Simulation summary

ScAu [P4/nmm]
functional: PBEsol
near-Fermi-level density of states (DOS, window half-width ≈ 0.4 eV): 0.945 states/eV per atom
frequency of the highest optical mode at Γ in the computed cell: 219.1 cm-1

Mn<sub>3</sub>PtC [P-4m2, no. 115]
functional: PBEsol
near-Fermi-level density of states (DOS, window half-width ≈ 0.4 eV): 0.734 states/eV per atom
isotropic shear modulus μ (Hill approximation): 111.8 GPa
E<sub>VRH</sub>: 278.8 GPa
single-crystal elastic constant C11: 382.8 GPa
single-crystal elastic constant C12: 73.79 GPa
single-crystal elastic constant C13: 92.23 GPa

SnZr<sub>3</sub>STe<sub>7</sub> [P3m1, no. 156], (0001) biaxial strain, ε<sub>∥</sub> = -3.6%, ε<sub>⊥</sub> = 0
functional: HSE06
near-Fermi-level density of states (DOS, window half-width ≈ 0.4 eV): 0.240 states/eV per atom

LaSnO [P4/nmm, no. 129]
functional: PBEsol
remark: doubtful
near-Fermi-level density of states (DOS, window half-width ≈ 0.4 eV): 0.311 states/eV per atom

MnPd3 [R-3m]
functional: PBEsol+SOC
near-Fermi-level density of states (DOS, window half-width ≈ 0.4 eV): 1.007 states/eV per atom
maximum local spin moment: 3.873 Bohr magnetons
maximum absolute m<sub>orb</sub> over all atomic sites: 0.007 Bohr magnetons
expt.: MnPd3 (long-period Cu3Au-type superlattice, I4/mmm): ordered moment 4.1 μB (powder, for Mn, neutron diffraction)

SrTiPt2 [Cmmm]
functional: r²SCAN+rVV10
near-Fermi-level density of states (DOS, window half-width ≈ 0.4 eV): 0.612 states/eV per atom

HfZrTiN<sub>3</sub> [C2, no. 5]
functional: PBEsol
near-Fermi-level density of states (DOS, window half-width ≈ 0.4 eV): 0.386 states/eV per atom

Pt<sub>3</sub>RhCu<sub>2</sub>Al<sub>6</sub> [I4mm, no. 107]
functional: vdW-DF2
near-Fermi-level density of states (DOS, window half-width ≈ 0.4 eV): 0.358 states/eV per atom

pyrite-type CoTe<sub>2</sub>
functional: OFR2
near-Fermi-level density of states (DOS, window half-width ≈ 0.4 eV): 0.708 states/eV per atom

ZnCd<sub>3</sub>Zr<sub>4</sub>Bi<sub>4</sub> [I4mm, no. 107]
functional: r2SCAN
near-Fermi-level density of states (DOS, window half-width ≈ 0.4 eV): 0.460 states/eV per atom

BaSr<sub>5</sub>Mg<sub>2</sub>Ag<sub>4</sub> [I4/mmm, no. 139]
functional: LDA+U
near-Fermi-level density of states (DOS, window half-width ≈ 0.4 eV): 0.777 states/eV per atom

Sr<sub>9</sub>Te<sub>2</sub>Se [C2/m, no. 12], in the unit cell of Ba<sub>9</sub>Te<sub>2</sub>Se
functional: PBEsol
near-Fermi-level density of states (DOS, window half-width ≈ 0.4 eV): 1.015 states/eV per atom

AuAg<sub>2</sub>In [F222, no. 22]
functional: r2SCAN
near-Fermi-level density of states (DOS, window half-width ≈ 0.4 eV): 0.290 states/eV per atom

Sc<sub>2</sub>PdLi [Immm, no. 71]
functional: LDA
near-Fermi-level density of states (DOS, window half-width ≈ 0.4 eV): 0.963 states/eV per atom

Sc<sub>8</sub>Si<sub>5</sub>C [I-4, no. 82]
functional: optB88-vdW
near-Fermi-level density of states (DOS, window half-width ≈ 0.4 eV): 0.499 states/eV per atom

BaHfRhP<sub>2</sub> [F222, no. 22]
functional: r²SCAN-L
near-Fermi-level density of states (DOS, window half-width ≈ 0.4 eV): 0.411 states/eV per atom